Calculated properties

When the (110) surface of Sc3BC3 in P4/mmm (9.3 Å film) is calculated with r²SCAN+rVV10, the surface energy is 1.46 J/m².

We ran r²SCAN on HgZn2Te3 in Cc and found that its lattice constant a is 7.658 Å, its lattice constant b is 13.30 Å, its lattice constant c is 7.652 Å and its β of the conventional cell is 109.3 °.

We ran PET-OMat-S+D3(BJ) (machine-learned potential) on a neutral Br vacancy defect in Cs2ZrCl4Br2 in C2/m (vs. pure elements, 36 atoms/cell) and found that its formation energy is 2.90 eV.

When a Zr-for-Ti substitution in Heusler TiCo2Ga (substitution level 1/8) is calculated with r²SCAN, the substitution energy is 0.55 eV.

When a neutral Zn vacancy defect in Ti2ZnGa in P4/mmm (32 atoms per supercell) is calculated with HSE06, the density of states within about 0.4 eV of the Fermi level is 0.636 states/eV per atom.

When VSb3Se8 in R-3m is calculated with v2-sregTM, the density of states within about 0.4 eV of the Fermi level is 0.336 states/eV per atom, the spin polarisation near the Fermi level is 13.13 % and the largest spin moment on one atom is 1.566 μB.

We ran HSE06 on a Sb-for-Ge substitution (site 3 of 4) in Ge7Si3 in I-4m2 (substitution level 1/21) (remark: doubtful: the k-mesh, or the interpolation on it, may be too coarse) and found that its calculated widest gap near the Fermi level is 0.881 eV.

When Hf3Zr3B3N2 in Cm is calculated with AM05, the density of states within about 0.4 eV of the Fermi level is 0.419 states/eV per atom.

When hafnium disilicide in P2_1/m is calculated with r²SCAN, the lattice constant a is 3.655 Å, the lattice constant b is 3.644 Å, the lattice constant c is 7.520 Å, the density is 8.022 g/cm³, the mean distance to the nearest neighbour is 2.553 Å and the mean distance from Hf to its 10 nearest neighbours is 2.781 Å. Experiment gives HfSi2 (C49, Cmcm) a density of 8030 kg/m³.

We ran r²SCAN on a neutral Al-on-Mg antisite in SrMgInAl2 in Imm2 (25-atom cell, from the pure elements) and found that its formation energy is 0.10 eV.

We ran GGA-PBEsol on a slab model of the (100) surface of Ca2Au2Zn (~11 Å thick, indexed on the ordered crystal's axes, outermost Ca replaced by Y) (remark: doubtful) and found that its density of states within about 0.2 eV of the Fermi level is 0.614 states/eV per atom.

We ran HSEsol on the (010) surface plane of Sc6SiSe3S2 in C2/m (5.6 Å thick film) (remark: doubtful: it includes the strain energy of another functional's geometry) and found that its surface energy is 1.09 J/m².

When VCrPt6 in P4/mmm is calculated with r²SCAN, the density of states within about 0.4 eV of the Fermi level is 0.918 states/eV per atom, the spin polarisation near the Fermi level is 50.30 % and the largest spin moment on one atom is 3.352 μB.

We ran HSE06 on a Sn-for-Si substitution (site 3 of 3) in Y2Ir3PtSi4 in C222 (substitution level 1/12) and found that its substitution energy is 1.50 eV.

We ran r²SCAN-L on Co2PtNi2Al5 in P4mm and found that its density of states within about 0.4 eV of the Fermi level is 0.473 states/eV per atom.

When an As-for-S substitution (site 4 of 4) in CdZn5S4Te2 in P3m1 (substitution level 1/16) is calculated with AM05 (remark: doubtful: it includes the strain energy of another functional's geometry), the substitution energy is 2.27 eV.